First-principles data

HSE06+BSE gives potassium cyanide (Pmmn, orthorhombic) an EB of the lowest-lying direct exciton of 3.401 eV, an energy of the lowest optically active exciton of 3.794 eV and a refractive index at λ = 589 nm from the Bethe–Salpeter equation of 1.568. In the lab, KCN (cubic, Fm-3m) shows a refractive index of 1.41 (at 589 nm).

HSE predicts that MgScHf (P4/nmm, tetragonal) has a computed Eg of 0.00 eV.

r²SCAN gives AlB2-type TiB2 (P6/mmm) (+2.4% biaxial strain in the (10-10) plane) (remark: without LO-TO splitting) a highest-frequency Γ mode without LO–TO splitting of 891 cm-1.

LDA gives GeZr4S3Se7 (P3m1) a computed Eg of 0.00 eV.

MEAM (force field) gives Co3Ni (Pm-3m, cubic) (at a pressure of 4.5 GPa) a mean atomic volume of 10.8 Å3/atom.

HSE predicts that SrMgZn2 (Amm2, orthorhombic) has a formation energy per atom of -0.10 eV/atom.

HLE17 gives MgZn5S3Se3 (P3m1, trigonal) (lattice parameters set to CdZn5S3Se3 values) a computed Eg of 2.43 eV.

GGA-PBEsol predicts that Ca2SnTe3 (Immm, orthorhombic) (-2% [010] uniaxial strain) (remark: without LO-TO splitting) has a highest-frequency Γ mode without LO–TO splitting of 194 cm-1.